Calculated properties

Cs2Pb2BrCl5 (Amm2); r²SCAN+rVV10 shifted to the HSE06 gap; E_onset (direct absorption, α = 1/μm): 2.98 eV; calculated onset–gap separation (E_onset − E_gap): 0.09 eV; E_onset (direct absorption, α = 10/μm): 3.74 eV; α_direct at λ = 589 nm: 0.00 per μm; limiting efficiency of a 0.5-micrometre-thick solar cell based on the direct absorption spectrum: 4.9 %
tetragonal CsGa2Bi2 (I4/mmm); r²SCAN+rVV10; R at λ = 450 nm: 40 %; R at λ = 550 nm: 41 %; R at λ = 633 nm: 44 %; R at λ = 650 nm: 45 %
triclinic C20H34N4O8 (P-1); r²SCAN+rVV10; hole effective mass along a direction 23° from [110]: 40 m0
LiNpClF4 (C2/m); r²SCAN+U; mean atomic volume: 17.1 Å³ per atom
tetragonal calcium magnesium silicide (P4/nmm); DFT-r2SCAN; average Ca Bader charge: 1.37 e; average Mg Bader charge: 1.51 e; average Si Bader charge: -2.87 e
Hf2TiIn3 (Cmmm); DFT-r2SCAN; N(EF): 0.51 per eV per atom
monoclinic ZrAu3Zn6 (P2_1/m); DFT-r2SCAN; DOS at the Fermi level (SOC included): 0.32 per eV per atom
tetragonal BaAg6Si2 (P4/mmm); DFT-r2SCAN; CIELAB lightness: 80; a* (CIELAB colour): 2; b* value: -1; C*ab: 2